{"compound": "amorphous gallium-zinc oxide (1:1 Ga:Zn)", "system": "O atom (of a hydroxyl; neighbours Zn at 2.04 Å (which has 4 O), Zn at 2.08 Å (4 O), Zn at 2.15 Å (4 O); H at 0.983 Å; 0.98 Å from the defect) at interstitial H (charge +1; as a hydroxyl; nearest metals Zn at 2.4 Å, Zn at 2.5 Å, Zn at 2.5 Å, Ga at 3.0 Å and Zn at 3.0 Å)", "method": "LAK with a full core hole on r2SCAN geometries", "remark": "such values missed their lab check; a learned potential made the glass", "O K-edge absorption onset shift relative to the same atom without the defect [eV]": 2.26, "change in oxygen K-edge X-ray absorption centroid energy from that of the same atom without the defect [eV]": 0.64}
{"compound": "gas-phase ligand exchange MnCp2 + AlCl3 → MnCpCl + AlCpCl2", "method": "collision-limit rate theory on PW6B95-D3(BJ)//ωB97X-D3(BJ)", "remark": "not checked against measurements; no saddle was found, and the real rate may be far lower; a ground state's spin is unsure; one step's saddle wasn't found in DFT; the pair may be trapped as a complex", "upper limit to log₁₀ k at 100 °C (high-pressure limit, k in cm³ molecule⁻¹ s⁻¹)": -9.6, "upper limit to log₁₀ k at 200 °C (high-pressure limit, k in cm³ molecule⁻¹ s⁻¹)": -9.6, "upper limit to log₁₀ k at 300 °C (high-pressure limit, k in cm³ molecule⁻¹ s⁻¹)": -9.5, "upper limit to log₁₀ k at 400 °C (high-pressure limit, k in cm³ molecule⁻¹ s⁻¹)": -9.5}
{"compound": "wurtzite AlN", "space_group": "P63mc", "system": "S on N's site next to a vacancy of Al, charge 0, spin 1, about Cs symmetry, nucleus: N with 3 Al at 1.88 to 1.89 Å, with the most spin, mean of 2 alike", "method": "PBEsol on HSE06 geometries", "isotropic ¹⁴N hfcc [MHz]": 10.8, "dipolar hyperfine coupling T of ¹⁴N (A∥ = A_iso + 2T) [MHz]": 15.5, "CQ(¹⁴N) [MHz]": 4.43, "∫(ρ↑ − ρ↓) dV over the atom's Voronoi cell [electrons]": 0.689}
{"compound": "non-crystalline InGaZnO₄", "system": "reaction In-O + H2 → In-H + H-O of one molecule with one In-O bond, at one 2.2 Å bond picked for a low transition state, with the attacked In bonded to 5 O, and the leaving O to 2 Zn and 2 In at angles of 103°, 104° and 105° to the bond, in the product", "method": "r2SCAN+rVV10", "remark": "a learned potential made the glass; other bonds change too; reducing the cations instead may be far more favourable", "d(In–O) between the attacked and leaving atoms [Å]": 3.89, "In···H separation of the attacked centre and the guest molecule's attacking atom [Å]": 1.86, "interatomic distance between the reacting molecule's attacking H and the migrating H [Å]": 3.35, "distance between the leaving O and the transferred H [Å]": 0.98}
{"compound": "bare (0001) face of beta-Si₃N₄", "system": "O atom (bonded to H and O, and to Si of the surface) of intact adsorbed H2O2, at a coverage of 0.67/nm²", "method": "r2SCAN+rVV10", "remark": "the surface is metastable, as it has a lower form; at best metastable, as a reacted form is lower", "interatomic distance between bonded O and H atoms [Å]": 0.98, "bonded O–O distance [Å]": 1.45, "bond length between adsorbate O and surface Si [Å]": 1.81, "height z (z = 0 at the top heavy atom of the adsorbate-free surface) [Å]": 1.2}
{"compound": "initially bare Nb(110), after adsorbing 3.3 N per nm²", "system": "reaction NH3(g) → N(surface) + 3/2 H2(g), 0.92 nm² cell", "method": "r2SCAN+rVV10", "remark": "this method missed its lab check", "mean differential reaction energy over the range from zero to this coverage [eV]": -2.12}
{"compound": "A-type lanthana", "system": "complex of Si on the La site and N on the O site, charge +2, at a 4-fold site of O, C1 symmetry, local vibrational mode: the 3rd highest of 5", "method": "r²SCAN", "remark": "its lab check passed, but had no case like this", "harmonic wavenumber [cm⁻¹]": 799, "harmonic frequency with the defect's ²⁸Si replaced by ³⁰Si [cm⁻¹]": 796, "harmonic vibrational frequency with the defect's ¹⁴N replaced by ¹⁵N [cm⁻¹]": 795, "harmonic LVM frequency with one ¹⁶O located 1.68 Å from the defect Si replaced by ¹⁸O [cm⁻¹]": 783}
{"compound": "C-type yttria", "system": "N on the O site, overall spin moment 0 μB when the defect charge is +1, 1 μB when it is 0", "method": "r²SCAN", "remark": "one charge is never the lowest (negative U); the spin is unsure; the host also self-traps holes; such energies were too low in their lab check", "vertical photoionization energy for hole emission from charge state +1 [eV]": 4.65}